Simulation summary

In<sub>4</sub>NP<sub>3</sub>(11-20) [R3m, rhombohedral], 10.2 Å thick by SevenNet-l3i5 (machine-learned potential) => surface energy 0.44 J/m²
GaAuTe<sub>2</sub>(11-20) [P3m1, trigonal], 4.4 Å thick by PET-OMat-S (machine-learned potential) => surface energy 0.04 J/m²
GeSiO<sub>4</sub>(100) [Pmn2<sub>1</sub>, orthorhombic], 8.3 Å thick by r²SCAN (remark: doubtful: it includes the strain energy of another functional's geometry) => surface energy 2.32 J/m²
hexagonal close-packed Ni(10-10), 4.3 Å thick by EAM (force field) => surface energy 1.83 J/m²; vs measured: Ni (Fm-3m): mean surface energy 1.94 J/m² (at melting point, in vacuum, zero creep)
TiTaSi<sub>2</sub>(100) [Cmmm, orthorhombic], 7.1 Å thick by revPBE (remark: doubtful: it includes the strain energy of another functional's geometry) => surface energy 1.81 J/m²
WMoSi4 [Cmme], (110) surface, 5.9 Å film by PET-OMat-S (machine-learned potential) => surface energy 2.40 J/m²
NbZrCN(11-20) [R3m, rhombohedral], 6.4 Å thick by PBEsol => surface energy 3.05 J/m²
WC-type NbN(11-20), 8.8 Å thick by MACE-MPA-0 (machine-learned potential) => surface energy 2.39 J/m²
CuAuSb<sub>2</sub>(10-10) [P-3m1, trigonal], 11.3 Å thick by PET-MAD-S 1.6 (machine-learned potential) => surface energy 0.38 J/m²
GeSiCSn [P3m1], (11-20) surface, 3.7 Å film by LDA (remark: doubtful: it includes the strain energy of another functional's geometry) => surface energy 0.87 J/m²
fcc Cu(001), 7.1 Å thick by CHGNet 0.3.0 (machine-learned potential) => surface energy 1.02 J/m²; vs measured: Cu (Fm-3m): mean surface energy 1.78 J/m²
SrZrO3 [Pnma], (001) surface, 11.5 Å film by rigid-ion Morse (force field) => surface energy 1.86 J/m²
2H-AlP(10-10), 6.7 Å thick by PBE => surface energy 0.77 J/m²
Nb<sub>4</sub>CN(010) [P2<sub>1</sub>/m, monoclinic], 6.2 Å thick by PBEsol => surface energy 3.16 J/m²
CuAu<sub>4</sub>(001) [C2/m, monoclinic], 11.7 Å thick by EAM (force field) => surface energy 1.35 J/m²; vs measured: Cu0.2Au0.8 (alloy): mean surface energy 1.14 J/m² (1123 K)
MnS<sub>2</sub>(001) [Pa-3, cubic], 10.9 Å thick by MACE-MPA-0 (machine-learned potential) => surface energy 0.77 J/m²